Calculated properties

| Compound | Space group | System | Method | Remark | Substitution energy E$_{sub}$ [eV] |
|---|---|---|---|---|---|
| Rb$_{2}$SiS$_{3}$ | C2/m | $\mathrm{Sr_{Rb}}$ center (5-fold site), 1 out of 12 | HSE06 | doubtful: it includes the strain energy of another functional's geometry | 0.74 |